Computed values

UPa3Li3Se8 in R-3m was studied in r2SCAN, where its formation energy equals -1.53 eV per atom.
Ag6Ba2As5 in I4/mmm was studied in r2SCAN, where its formation energy equals -0.43 eV per atom.
Within r2SCAN+rVV10, C13H13N3O6 in P-1 is found to have a formation energy of -0.22 eV per atom.
UCr2Ag2Se6 in C2/m was studied in r2SCAN, where its formation energy equals -0.83 eV per atom.
Within r2SCAN+U, FeBa2O3F in P4/nmm is found to have a formation energy of -2.86 eV per atom.
Within r2SCAN, USc2Ba3O9 in P-3m1 is found to have a formation energy of -3.53 eV per atom.
Within r2SCAN, YPtZn2 in Cmcm is found to have a formation energy of -0.78 eV per atom.
Within r2SCAN, RuCr2C in R3m is found to have a formation energy of 0.07 eV per atom.